Simulation summary

Sr4Au3In (#25) by r²SCAN => density of states at the Fermi energy including spin-orbit interaction 0.63 per eV per atom